Calculated properties

β-Ga2O3 [C2/m], complex formed by O-site C and Ga-site Fe, charge +3, spin 2, on the Ga site with 6 O at a mean 2.00 Å and the O site with 3 Ga at a mean 1.87 Å, about Cs symmetry, nucleus: Ga with 5 O at 1.88 to 2.03 Å, 3.52 Å from the atom with the most spin, mean of 2 alike by PBEsol on HSE06 geometries (remark: the isotropic part lacks core polarization) → isotropic ⁶⁹Ga hyperfine coupling a 13.9 MHz, axial ⁶⁹Ga hyperfine coupling b (A∥ = a + 2b) 0.82 MHz